Calculations on Mo replacing Nb (Mo_{Nb}) in Heusler NbNi2Al (1 in every 8 substituted) with r2SCAN (remark: doubtful: it includes the strain energy of another functional's geometry) yield a substitution energy of 0.99 eV.